Simulation summary

compound; symmetry; system; theory; result
Sr₆TaO₈; Fm3̄m, #225; -; SevenNet-0 (machine-learned potential); V/N 17.9 Å³ per atom
Zn₅In₂S₈; I4̄m2, #119; ε_[110] = -0.8%, uniaxial; HSE06; "lattice constant a 7.709 Å; c lattice constant 11.04 Å; ρ 4.115 g/cc; average distance from each atom to its closest neighbor 2.344 Å; shortest S–neighbor distance in the first coordination shell 2.311 Å; largest S–ligand distance in the first coordination shell 2.509 Å"